PBE+D3(BJ) run on NaLiH8N6C6O8 (space group #1) finished: mean distance from Li to its 11 nearest neighbours = 2.484 Å